First-principles data

At the HSE06 ΔSCF level, a Si atom (bonded to 4 Si at 2.38 to 2.48 Å; 1.4 Å from the defect's centre; 0.4 Å into the Si from the interface) at an O vacancy (charge 0; 1.0 Å into the amorphous SiO2 from the interface) in a stack of SiO2 on Si(111) (remark: atoms' shifts narrowly missed their lab check; one small model of the interface; the frozen core made Si's shifts 12% too large in test molecules) shows a Si 2p XPS chemical shift from the mean binding energy inside the defect-free silicon of 0.32 eV.